{"compound": "reaction Ru(C2H5)Cp(CO)* → Ru(C2H5)(Cp)* + CO* on Ru(0001)", "method": "rev-vdW-DF2", "Ru-C separation at the saddle point for the dissociating bond [angstrom]": 2.69, "rigid-slab imaginary frequency at the first-order saddle point, given as a positive number [cm⁻¹]": 71, "net atomic Bader charges summed over the adsorbate in the transition state [e]": -0.22, "ΔZPE‡ (forward) [eV]": -0.03}